Computed values

Calculations on SnPt₃S₈ (space group P3̄m1) with rVV10 yield a volume of 20.2 Å3/atom. With r²SCAN+D3(BJ)-ATM, we obtain for the (100) surface plane of ordered CdS₀.₅Se₀.₅ (space group Pmmn) (3.9 Å slab) an E_surf of 0.59 J/m^2.